Calculated properties

[r2SCAN] (11-2) monoclinic Nb5ZrC4 surface in C2/m: WF = 3.80 eV